Calculated properties

According to r2SCAN, an O atom (bonded to 1 Ga and 2 Zn; 3.51 Å from the defect) at an O vacancy (charge +2; the missing O was bonded to 2 In and 1 Zn; nearest metals Zn at 2.8 Å, In at 2.9 Å, Zn at 3.2 Å, In at 3.3 Å and Ga at 3.6 Å) in amorphous InGaZnO4 of low density (5.53 g/cm³) (remark: not checked against measurements; a learned potential made the glass; without the cell's charged background, about 0.2 eV higher per unit of positive charge; with the core hole its sign may differ) has an initial-state O 1s binding-energy shift (relative to its element's mean in the defect-free film) of -0.56 eV and an initial-state O 1s binding-energy shift (relative to the same atom without the defect) of 0.04 eV.
At the r2SCAN level, an O atom (bonded to 4 Zn; 3.74 Å from the defect) at an O vacancy holding two H (charge +2; as one H on metal and a hydroxyl; the missing O was bonded to 3 In and 1 Zn; nearest metals Zn at 1.9 Å, In at 2.2 Å, In at 2.2 Å, In at 2.7 Å and Zn at 3.3 Å) in amorphous InZnO_x (In/Zn = 1/1) (remark: not checked against measurements; a learned potential made the glass; the structure isn't a minimum in HSE06; without the cell's charged background, about 0.2 eV higher per unit of positive charge; with the core hole its sign may differ) shows an initial-state O 1s binding-energy shift (relative to its element's mean in the defect-free film) of 0.32 eV and an initial-state O 1s binding-energy shift (relative to the same atom without the defect) of 0.00 eV.
According to r2SCAN, an O atom (bonded to 4 Ga; 3.04 Å from the defect) at an O vacancy holding one H (charge +1; as H on metal; the missing O was bonded to 3 Ga; nearest metals Ga at 2.0 Å, Ga at 2.4 Å, Ga at 2.5 Å, Ga at 3.1 Å and Zn at 3.5 Å) in amorphous GaZnO_x (Ga/Zn = 5/1) (remark: not checked against measurements; a learned potential made the glass; without the cell's charged background, about 0.2 eV higher per unit of positive charge; with the core hole its sign may differ) has an initial-state O 1s binding-energy shift (relative to its element's mean in the defect-free film) of -0.13 eV and an initial-state O 1s binding-energy shift (relative to the same atom without the defect) of -0.01 eV.
According to r2SCAN, an O atom (neighbours Ga at 1.82 Å (which has 4 O), In at 2.11 Å (6 O), In at 2.21 Å (4 O); 2.77 Å from the defect) at interstitial H (charge -1; as H on metal; nearest metals In at 1.7 Å, Zn at 2.8 Å, In at 3.1 Å, Ga at 3.2 Å and Ga at 3.2 Å) in amorphous multicomponent oxide with In, Ga and Zn cations in a mole ratio of 3:2:1 (remark: not checked against measurements; a learned potential made the glass; usually not the lowest form at this charge; without the cell's charged background, about 0.2 eV higher per unit of positive charge; with the core hole its sign may differ) has an initial-state O 1s binding-energy shift (relative to its element's mean in the defect-free film) of -0.58 eV and an initial-state O 1s binding-energy shift (relative to the same atom without the defect) of -0.71 eV.